Compound	Space group	Case	Functional	Remark	Result
Sc₄Si₇	#42	-	r²SCAN, for the best-conducting or the mean polarisation	above a zero of ε1 at 1.18 eV that is too damped to count	lowest plasmon energy ħω_p (highest-conductivity or averaged polarization) 17.00 eV
Fe₇Sn	#229	-	DFT (r2SCAN)	-	magnetization M 2.28 Bohr magnetons per atom
tri-alpha-PbO2-type ZnTa₂O₆	-	-	hybrid DFT (HSE06)	-	formation enthalpy -2.65 eV per atom
Zr₂Al₅Si	#11	(111̄) face	DFT (r2SCAN)	-	surface energy per unit area 1.60 J/m^2
Cs3Ba2W2O8(AsO4)	P-1	-	r²SCAN0	-	magnetization M 0.00 Bohr magnetons per atom
Be₄Al₂O₇	#160	-	hybrid DFT (HSE06)	-	calculated bandgap energy 7.40 eV
LiGaAs₄	#76	(100) face	DFT (r2SCAN)	-	work function Φ 4.65 eV
Hf₂AlN MAX phase	#194	-	DFT (r2SCAN)	-	root mean square Fermi velocity 5.85 10⁵ m/s; Drude plasma frequency for E ∥ a 4.70 eV; intraband plasma frequency for b-axis polarisation 4.70 eV; plasma frequency ωp along c 3.50 eV; ωp,max/ωp,min 1.34
Mo₂Si₂P₅	#160	-	r²SCAN+D4	-	V/N 17.5 A^3/atom
Gd₂W₃O₁₂	#230	-	HSE06, on the structure from r²SCAN	-	optical permittivity ε_opt 2.72
LiAlSiS₄	#20	-	r²SCAN+rVV10	-	calculated density 2.15 g/cm^3; energy relative to competing phases 52 meV/atom; crystal binding energy relative to isolated atoms 4.32 eV per atom
Nb₃C₂N	#164	-	DFT (r2SCAN)	-	bulk modulus K 312 GPa